{"compound": "Ta2AlLuO8", "space_group": "P2/m", "method": "HLE17", "remark": "doubtful", "m_e* [m0]": 1.23}
{"compound": "CdZn4SSe4", "space_group": "I-4m2", "method": "PET-OMat-S (machine-learned potential)", "arithmetic mean of the Voigt and Reuss shear moduli [GPa]": 24.76, "VRH-averaged elastic modulus E [GPa]": 64.59, "elastic modulus C11 [GPa]": 93.74, "elastic modulus C12 [GPa]": 25.55, "elastic modulus C13 [GPa]": 44.86, "elastic modulus C33 [GPa]": 77.31}
{"compound": "B5N4P", "space_group": "I-4", "method": "RS-DDH", "computed E_gap [eV]": 4.51}
{"compound": "Y4AsBiSb2", "space_group": "Cmmm", "system": "-2.4% biaxial strain in the (001) plane", "method": "r2SCAN", "frequency of the lowest Γ-point optical mode (negative values denote imaginary frequencies) [cm-1]": 66.96}
{"compound": "Ag2CuTa4", "space_group": "Cmmm", "method": "r2SCAN", "remark": "without LO-TO splitting", "ω_max(Γ) [cm-1]": 309}
{"compound": "Sn3Ba2O8", "space_group": "C2/m", "system": "+1.5% (001) biaxial strain", "method": "LDA (VWN)", "computed E_gap [eV]": 2.16}
{"compound": "InMnSi", "space_group": "Pmmm", "method": "PET-OMat-S (machine-learned potential)", "V/N [Å³/atom]": 17.9}
{"compound": "ordered Cs0.5Rb0.5BiS2", "space_group": "C2", "system": "+2.4% shear deformation between [100] and [010]", "method": "RS-DDH", "computed E_gap [eV]": 3.17}
{"compound": "ordered Mg0.25Cd0.5Zn0.25O", "space_group": "Pm", "method": "LDA", "V/N [Å³/atom]": 13.5}
{"compound": "ZnBa2SeO6", "space_group": "Fm-3m", "method": "PET-MAD-S 1.6+D3(BJ) (machine-learned potential)", "remark": "without LO-TO splitting", "ω_max(Γ) [cm-1]": 625}
{"compound": "Ru6Hf2B", "space_group": "Fm-3m", "method": "SevenNet-0 (machine-learned potential)", "polycrystalline P-wave velocity [km/s]": 5.007, "S-wave velocity of the polycrystalline material [km/s]": 2.082, "Debye temperature Θ_D from the average sound velocity [K]": 286.4}
{"compound": "YLi5F8", "space_group": "I-4m2", "method": "SevenNet-l3i5 (machine-learned potential)", "frequency of the lowest Γ-point optical mode (negative values denote imaginary frequencies) [cm-1]": 55.13}
{"compound": "HfTa3Nb2C6", "space_group": "P3m1", "method": "MACE-MPA-0 (machine-learned potential)", "B_0 [GPa]": 348}
{"compound": "double perovskite La2MgGeO6", "method": "PBEsol", "ε(0)": 27.3}
{"compound": "NiInF6", "space_group": "R-3", "method": "N12", "magnetic moment [μB/atom]": 0.12}
{"compound": "AlScBi2O6", "space_group": "R3", "method": "PBEsol", "average high-frequency dielectric constant": 6.247, "static refractive index n(0) averaged over directions": 2.499, "birefringence (n_e − n_o)": -0.072}